DFT results

gas-phase reaction [InH2F]2 → 2 InH2F; a collision-limit estimate on ωB97M-V//PBE0-D3(BJ) (remark: not checked against measurements); log10 of an upper bound on the high-pressure rate constant in s⁻¹ at 200 °C -3.1; log10 of an upper bound on the high-pressure rate constant in s⁻¹ at 300 °C 0.6; log10 of an upper bound on the high-pressure rate constant in s⁻¹ at 400 °C 3.1
gas-phase reaction MoOCl3 + H2 → Mo(O)HCl2 + HCl; PBE0-D3(BJ); imaginary frequency of the transition state (absolute value) 352 cm^-1; d‡(H···H), breaking bond 1.455 Å; length of the Mo-Cl bond being cleaved at the first-order saddle point 2.624 Å; Cl···H separation in the TS structure for the nascent bond 1.351 Å; Mo···H separation in the TS structure for the nascent bond 1.744 Å
bare α-Al2O3(0001), F atom (in F4W; bonded to W; one of 3 alike) of reacted WF6 (split into F4W (on Al and O) and 2 × F (on Al)), coverage 0.73 per nm²; HSE06 ΔSCF on r2SCAN+rVV10 geometries (remark: its lab check passed, but had no case like this; other products may be lower; less sure, as electrons probably drifted into a level that the hole pulls down); F 1s BE (vs. E_vac of the adsorbate-free surface, one-point calibration to experiment) 690.52 eV
gaseous Hf(NMe2)2(NEtMe), name: bis(dimethylamido)(ethylmethylamido)hafnium; ωB97X-D3(BJ); central atom–ligand distance d(Hf–N) 2.035 Å; smallest angle between two Hf–N bonds at the same Hf atom 116 deg; widest angle at hafnium between two Hf–N bonds 117 deg
Si-Cl bond scission (SiO2 with Cl residue, cluster model: Si(OSiH3)2(OH)-Cl, etchant: OH⁻, solvent: water), extra explicit H2O: 3, etchant: 1 mol/L, pathway: direct, no adduct; r2SCAN-D4/SMD//B3LYP-D4 (remark: this method missed its lab check); effective activation Gibbs energy at 25 °C (maximum rise above the lowest preceding minimum, reactants included) 47.6 kJ mol⁻¹; common logarithm of the transition-state theory (TST) rate per bond per second in 1 molar etchant at 25 °C 4.4
Al_S point defect in suspended monolayer 1T-SnS2; rev-vdW-DF2 (remark: the same atoms are lower as another defect; such values missed their lab check); trap level Et − Ev (-/2-) 2.28 eV; trap depth Ec − Et (-/2-) -0.80 eV; (-1/-2) charge transition level relative to the vacuum level -4.67 eV
fluorinated monoclinic HfO2(-111) surface (18.3 F/nm²), surface Hf atom (bonded to 4 F and 4 O; 2.2 Å below the adsorbate-free surface's top heavy atom) beside intact adsorbed acetic acid, adsorbed at an areal density of 0.76/nm²; HSE06 ΔSCF on r2SCAN+rVV10 geometries (remark: its lab check passed, but had no case like this; the surface is metastable, as it has a lower form; its calibration, in a metal, may not carry over; a bond of the surface opens; less sure for a transition metal in a compound); Hf 4f7/2 BE (vs. E_vac of the adsorbate-free surface, one-point calibration to experiment) 24.84 eV
β-gallia (space group C2/m), Si(Ga) defect, Ga tetrahedral site, q = +1, defect density 1e20 cm⁻³, without phonon–carrier scattering; HSE06 (partly with r2SCAN force constants) + T-matrix and Boltzmann transport (remark: the same calculation in r2SCAN missed its lab check on dopants that give free carriers); average inverse relaxation time for phonon-defect scattering at 1.5 THz (mass term only) 0.13 ns⁻¹; average inverse relaxation time for phonon-defect scattering at 2 THz (mass term only) 0.49 ns⁻¹; average inverse relaxation time for phonon-defect scattering at 3 THz (mass term only) 2.1 ns⁻¹; average inverse relaxation time for phonon-defect scattering at 4 THz (mass term only) 9.9 ns⁻¹; average inverse relaxation time for phonon-defect scattering at 6 THz (mass term only) 36 ns⁻¹